amorphous SiO2 surface at a coverage of 4.1 Si-CH3 groups per nm², surface C atom (bonded to 3 H, and to C of the adsorbate; 1.4 Å above the adsorbate-free surface's top heavy atom) beside reacted acetone (turned into C4H9O (with CH3 from the slab, on Si)), adsorbed at an areal density of 0.69/nm² by r2SCAN on r2SCAN+rVV10 geometries (remark: one small patch, and a learned potential made the glass; other products may be lower) -> Bader charge of C (ground state) 0.04 e, Bader charge of C (with the core hole, counting its charge) -1.10 e